First-principles data

Q: What does r2SCAN meta-GGA give for trigonal Zn5MgS4Se2 (P3m1, trigonal) (+2% (0001) biaxial strain)?
A: The lattice constant a is 3.976 Å, the unit-cell parameter c is 19.01 Å, the ρ is 4.067 g/cm³, the average distance from each atom to its closest neighbor is 2.382 Å, the d_min(Se–first shell) is 2.445 Å and the largest Se–ligand distance in the first coordination shell is 2.501 Å.

Task: estimate the r2SCAN meta-GGA result for ZnIn2SnN4 (I-4).
Answer: lattice constant a 4.886 Å, unit-cell parameter c 9.728 Å, ρ 6.718 g/cm³, average distance from each atom to its closest neighbor 2.086 Å, d_min(Zn–first shell) 2.058 Å and largest Zn–ligand distance in the first coordination shell 2.058 Å